DFT results

* YSc2InN4 [I-4m2], -2% [001] uniaxial strain: DFT (PBEsol) a-axis lattice constant 4.653 Å, unit-cell edge length c 9.056 Å, ρ 5.922 g/cm³, mean nearest-neighbour distance 2.215 Å, minimum first-shell distance around In 2.328 Å, maximum first-shell bond length around indium 2.359 Å
* TiMoAl6 [C2/m]: DFT (r2SCAN) a-axis lattice constant 9.231 Å, unit-cell parameter b 3.775 Å, unit-cell edge length c 7.623 Å, ρ 4.193 g/cm³, mean nearest-neighbour distance 2.679 Å, interaxial angle β in the conventional cell 114.3 deg
* InGaNSb [R3m]: DFT (PBEsol) a-axis lattice constant 3.871 Å, unit-cell edge length c 19.72 Å, ρ 6.233 g/cm³, mean nearest-neighbour distance 2.181 Å, minimum first-shell distance around N 1.932 Å, maximum first-shell bond length around nitrogen 1.932 Å
* 2H-CuInO2, +1% [0001] uniaxial strain: DFT (PBEsol) a-axis lattice constant 3.297 Å, unit-cell edge length c 11.65 Å, ρ 6.370 g/cm³, mean nearest-neighbour distance 1.923 Å, minimum first-shell distance around O 1.834 Å, maximum first-shell bond length around oxygen 1.834 Å
* Au6GaAlH12 [R-3m], at 1 gigapascals: rev-vdW-DF2 a-axis lattice constant 6.659 Å, unit-cell edge length c 20.53 Å, ρ 8.155 g/cm³, mean nearest-neighbour distance 1.855 Å, minimum first-shell distance around Ga 2.359 Å, maximum first-shell bond length around gallium 2.601 Å
* rutile IrO2: DFT (PBEsol) a-axis lattice constant 4.472 Å, unit-cell edge length c 3.154 Å, ρ 11.81 g/cm³, mean nearest-neighbour distance 1.953 Å; vs experimental value: a = 4.49, c = 3.14 Å (rutile), density 11.7 g/cm³
* W3ReS2Se6 [P3m1]: PBE+D3(BJ) a-axis lattice constant 3.231 Å, unit-cell edge length c 25.25 Å, ρ 9.281 g/cm³, mean nearest-neighbour distance 2.491 Å
* wurtzite ZnS [P6_3mc], +1.6% [11-20] uniaxial strain: DFT (PBEsol) a-axis lattice constant 3.780 Å, unit-cell edge length c 6.192 Å, ρ 4.176 g/cm³, mean nearest-neighbour distance 2.322 Å, minimum first-shell distance around S 2.322 Å, maximum first-shell bond length around sulfur 2.329 Å; vs experimental value: unstrained ZnS (wurtzite 2H, P63mc): density 4.09 g/cm³ (X-ray density); unstrained ZnS (α, P63mc): a = 3.81, c = 6.26 Å (300 K)
* Y2Pt2SiTe [R3m]: DFT (PBEsol) a-axis lattice constant 4.527 Å, unit-cell edge length c 22.48 Å, ρ 9.036 g/cm³, mean nearest-neighbour distance 2.700 Å
* YZrNi4 [F-43m], at 15 GPa: DFT (PBEsol) a-axis lattice constant 6.786 Å, ρ 8.817 g/cm³, mean nearest-neighbour distance 2.535 Å, avg. NN distance at the Ni site (6 neighbors) 2.399 Å
* Ti3MoSi3Ge [Pm], +1.5% biaxial strain parallel to (001): DFT (PBE) a-axis lattice constant 5.093 Å, unit-cell parameter b 3.684 Å, unit-cell edge length c 6.961 Å, ρ 5.399 g/cm³, mean nearest-neighbour distance 2.515 Å, minimum first-shell distance around Mo 2.580 Å
* Hg4SSeTe2 [Pm], at 1.5 GPa: DFT (PBE) a-axis lattice constant 6.301 Å, unit-cell parameter b 4.465 Å, unit-cell edge length c 8.950 Å, ρ 7.707 g/cm³, mean nearest-neighbour distance 2.671 Å, avg. NN distance at the Hg site (4 neighbors) 2.740 Å
* SnPb2SeTe2 [P-3m1]: DFT (r2SCAN) a-axis lattice constant 4.501 Å, unit-cell edge length c 11.01 Å, ρ 7.456 g/cm³, mean nearest-neighbour distance 3.146 Å, minimum first-shell distance around Pb 3.111 Å, maximum first-shell bond length around lead 3.254 Å
* MgPbO2 [Amm2], -1% biaxial strain in the (010) plane: DFT (PBEsol) a-axis lattice constant 3.043 Å, unit-cell parameter b 3.070 Å, unit-cell edge length c 11.90 Å, ρ 7.875 g/cm³, mean nearest-neighbour distance 2.140 Å, minimum first-shell distance around O 1.999 Å
* Cs2KCoF5 [P4/mbm]: PBE+U a-axis lattice constant 7.837 Å, unit-cell edge length c 6.777 Å
* Ga3AlO6 [R3], -0.75% [0001] uniaxial strain: DFT (PBEsol) a-axis lattice constant 4.957 Å, unit-cell edge length c 13.24 Å, ρ 5.873 g/cm³, mean nearest-neighbour distance 1.906 Å, minimum first-shell distance around O 1.881 Å, maximum first-shell bond length around oxygen 2.097 Å
* Chevrel-phase Mo6TlSe8: DFT (r2SCAN) a-axis lattice constant 9.717 Å, unit-cell edge length c 12.25 Å, ρ 7.019 g/cm³, mean nearest-neighbour distance 2.578 Å
* In5P2As2Sb [R3m]: DFT (PBE) a-axis lattice constant 4.371 Å, unit-cell edge length c 53.72 Å, ρ 5.087 g/cm³, mean nearest-neighbour distance 2.642 Å
* W3VS5Se3 [P3m1], +2% biaxial strain parallel to (0001): rev-vdW-DF2 a-axis lattice constant 3.281 Å, unit-cell edge length c 24.89 Å, ρ 7.154 g/cm³, mean nearest-neighbour distance 2.458 Å, minimum first-shell distance around V 2.356 Å, maximum first-shell bond length around vanadium 2.511 Å
* In2AlGaO6 [Cm]: DFT (PBEsol) a-axis lattice constant 12.93 Å, unit-cell parameter b 3.202 Å, unit-cell edge length c 5.971 Å, ρ 5.789 g/cm³, mean nearest-neighbour distance 1.873 Å, interaxial angle β in the conventional cell 101.4 deg
* Pb2TiSnO6 [P4mm]: DFT (PBEsol) a-axis lattice constant 3.993 Å, unit-cell edge length c 8.174 Å, ρ 8.627 g/cm³, mean nearest-neighbour distance 2.080 Å, minimum first-shell distance around Pb 2.537 Å, maximum first-shell bond length around lead 3.043 Å
* BC8 Si: DFT (r2SCAN) a-axis lattice constant 6.643 Å, ρ 2.545 g/cm³, mean nearest-neighbour distance 2.317 Å; vs experimental value: a = 6.636 Å (Si(III), cI16, metastable phase made under pressure), density 2.559 g/cm³ (Si-III (gamma), cubic, metastable, after pressure release)
* HfTiSi4 [Amm2], -1% uniaxial strain along [100]: DFT (PBEsol) a-axis lattice constant 3.561 Å, unit-cell parameter b 3.595 Å, unit-cell edge length c 13.93 Å, ρ 6.308 g/cm³, mean nearest-neighbour distance 2.512 Å, minimum first-shell distance around Hf 2.646 Å
* ZnO, -1% [1-100] uniaxial strain: DFT (LDA) a-axis lattice constant 3.167 Å, unit-cell edge length c 5.166 Å, ρ 5.979 g/cm³, mean nearest-neighbour distance 1.942 Å, minimum first-shell distance around O 1.942 Å, maximum first-shell bond length around oxygen 1.948 Å; vs experimental value: unstrained ZnO (wurtzite, P63mc): a = 3.25 Å (bulk); unstrained ZnO (zincite, P63mc): density 5.6 g/cm³ (synthetic)